TaMoNiAl (space group No. 216) by SOGGA11 => density of states within about 0.2 eV of the Fermi energy 0.438 states/eV per atom, Fermi-surface average of v<sub>F</sub> 2.238 10⁵ m/s
Sn7Ge3PbSi (space group P3m1) by PET-MAD-S 1.6 (machine-learned potential) => second-order elastic constant C<sub>44</sub> 19.99 GPa, highest Γ-point phonon frequency of the simulation cell 302.2 cm⁻¹, mixing energy relative to Sn<sub>7</sub>Ge<sub>3</sub>Si<sub>2</sub> and Sn<sub>7</sub>Ge<sub>3</sub>Pb<sub>2</sub> in the P3m1 structure 9.979 meV per atom, polycrystalline Poisson's ratio ν (Hill average) 0.292, v<sub>L</sub> (polycrystal) 3.672 km s⁻¹, transverse sound velocity v<sub>t</sub> of the polycrystalline aggregate 1.990 km s⁻¹
OsP4 (space group C2221) by TPSS => volume 15.7 Å³ per atom
CsRbCa<sub>2</sub>Sb<sub>2</sub> (space group No. 99) by DFT-r2SCAN => crystal density 3.531 g/cc, average nearest-neighbor distance 3.401 Å, a-axis length 5.423 Å, c lattice constant 8.668 Å, mean Sb-site bond distance (CN = 4) 3.170 Å
GeSi6C (space group P3m1), +1% biaxial strain in the (0001) plane by PET-MAD-S 1.6 (machine-learned potential) => lowest zone-centre optic mode frequency (negative when imaginary) 83.91 cm⁻¹
Cr3PtN (space group Pm-3m) by DFT-r2SCAN (remark: not the ground state; doubtful) => formation energy per atom -0.18 eV/atom
SiN2 (space group Pa-3), +1% uniaxial strain along [111] by DFT-r2SCAN => volume 7.4 Å³ per atom
ordered Ga<sub>0.5</sub>Al<sub>0.5</sub>N (space group No. 156), keeping the InAlN<sub>2</sub> lattice by DFT-PBEsol => effective mass of electrons 0.16 m_0
BaMg3Te4 (space group Pm-3m) by DFT-PBEsol => volume 31.2 Å³ per atom
NaBeAs (space group P-6m2), on the lattice of NaBeP by mTASK => theoretical E<sub>gap</sub> 1.49 eV
Pd3CuSn2 (space group P4/mmm) by DFT-PBEsol => volume 16.2 Å³ per atom
2H-VTe<sub>2</sub> by r²SCAN+rVV10 => lowest zone-centre optic mode frequency (negative when imaginary) 21.44 cm⁻¹
ordered Mg<sub>0.8</sub>Zn<sub>0.2</sub>Se (space group No. 166) by DFT-PBEsol => effective mass of electrons 0.28 m_0
TiSi2-type RuAl<sub>2</sub>, under biaxial strain of +0.5% in the (100) plane by rev-vdW-DF2 => lowest zone-centre optic mode frequency (negative when imaginary) 127.2 cm⁻¹
LaHBrI (space group No. 160) by LAK => harmonic mean of the directional hole effective masses 1.386 m_0
Y2AsN (space group P4/mmm) by LAK (remark: doubtful: the cell and its end members may not have kept one structure) => mixing energy relative to YN and YAs in the Fm-3m structure 481.1 meV per atom